Task: estimate the HSE06 result for the point defect Zn_Fe in strontium iron niobate (Fm-3m, cubic) (substitution level 1/4) (remark: not the ground state).
Answer: computed widest gap near the Fermi level 2.015 eV, computed gap between filled and empty levels 0.000 eV, net spin moment of the cell 14 μB and largest spin moment on one atom 4.101 μB
Experiment gives undoped Sr2FeNbO6 (cubic double perovskite, Fm-3m) a band gap of 2.06 eV.

Q: What does PBEsol give for MnAuAg(1 0 0) surface (I4mm, tetragonal) (thickness t = 8.3 Å)?
A: The work function is 4.29 eV.

Task: estimate the HSE06 result for Ti3AlN (Cmcm).
Answer: formation energy -1.08 eV/atom

Q: What does GAM give for the point defect C_i^{×} in Sc4PdGa3 (Pmm2, orthorhombic) (pure-element reservoirs, 32-atom supercell) (remark: doubtful: it includes the strain energy of another functional's geometry)?
A: The formation energy is 1.16 eV.

Task: estimate the GAM result for Ni2PtF8(0 0 1) surface (C2/m, monoclinic) (thickness t = 8.3 Å) (remark: not the ground state).
Answer: ionization energy 6.95 eV

Task: estimate the PBEsol result for Hg4SSeTe2 (P-4m2).
Answer: volume 30.8 Å³/atom

Task: estimate the r2SCAN+rVV10 result for the point defect C_O (6-fold site) in Ba3SrTa2O9 (P-3m1, trigonal) (dopant: C, 11.1%) (remark: doubtful: differences from other cells or methods may come from unequal k-meshes, smearings or other settings).
Answer: largest spin moment on one atom 0.760 μB

Q: What does r2SCAN give for the point defect Mn_W in Nb6WRh (Pm-3, cubic) (substitution level 1/4)?
A: The substitution energy is 0.24 eV.